{"formula": "FeNi5", "sg": "C2/m", "xc": "r2SCAN", "magnetic moment per atom [Bohr magnetons per atom]": 1.08}
{"formula": "LaZn2Sb2", "sg": "P-3m1", "case": "no spin", "xc": "r2SCAN", "enthalpy of formation [eV per atom]": -0.59}